{"formula": "SiMe4 adsorbed on bare monoclinic ZrO2(-111)", "case": "coverage 0.75 per nm², intact", "xc": "r2SCAN+rVV10", "shortest bond from adsorbate H to surface Zr [angstrom]": 2.62}